O1-nickel dioxide was studied in HSE06+D3(BJ), where its calculated energy band gap equals 2.71 eV. Within GGA-PBEsol, ZrTaN2 (P-3m1) (remark: without LO-TO splitting) is found to have a highest phonon wavenumber at q = 0 (without LO–TO splitting) of 512 cm⁻¹. O$_{2}$SrV (R$\bar{3}$m) was studied in CHGNet 0.3.0 (machine-learned potential) (remark: not the ground state), where its Voigt–Reuss–Hill shear modulus equals 57.96 GPa, its Hill-averaged Young's modulus equals 145.4 GPa, its single-crystal elastic constant C11 equals 194.0 GPa, its single-crystal elastic constant C12 equals 65.10 GPa, its single-crystal elastic constant C13 equals 63.48 GPa and its single-crystal elastic constant C33 equals 130.4 GPa. TiW2O8 (C2/m) was studied in rVV10 (remark: without LO-TO splitting), where its highest phonon wavenumber at q = 0 (without LO–TO splitting) equals 976 cm⁻¹. LiAgAl₂Te₃Se (#8) was studied in BEEF-vdW, where its atomic volume equals 29.4 Å³/atom. Al$_{2}$LaMg$_{2}$Mn$_{4}$Sc (C222) was studied in GGA-PBEsol, where its electronic DOS in a window of about ±0.4 eV centered on the Fermi energy equals 0.956 states/eV per atom, its degree of spin polarisation around E$_{F}$ equals 6.42 %, its Voigt–Reuss–Hill shear modulus equals 34.91 GPa, its Hill-averaged Young's modulus equals 91.90 GPa, its highest zone-center phonon frequency of the computed cell equals 359.7 cm⁻¹ and its maximum site-projected spin moment equals 1.095 μ_B. AuCu (R$\bar{3}$m) was studied in r²SCAN (remark: without LO-TO splitting), where its highest phonon wavenumber at q = 0 (without LO–TO splitting) equals 212 cm⁻¹. Within MACE-MPA-0 (machine-learned potential), GaI$_{5}$Na$_{4}$ (I4/m) is found to have a ΔH$_{f}$ of -1.22 eV per atom. COTi$_{2}$ (R3m) was studied in GGA-PBEsol, where its single-crystal elastic constant C13 equals 112.9 GPa, its single-crystal elastic constant C33 equals 534.2 GPa, its single-crystal elastic constant C44 equals 114.9 GPa, its Hill-averaged Poisson ratio equals 0.239, its speed of sound (longitudinal, polycrystalline) equals 9.214 km s⁻¹ and its shear sound speed (polycrystalline) equals 5.395 km s⁻¹. SrAl4S7 (C2/c) was studied in PET-MAD-S 1.6 (machine-learned potential), where its atomic volume equals 24.4 Å³/atom. Within r²SCAN, TaTiSi (Fmmm) is found to have an atomic volume of 15.7 Å³/atom. BGaIn$_{2}$PSb$_{3}$ (Pmm2) was studied in HSE, where its ΔH$_{f}$ equals 0.00 eV per atom.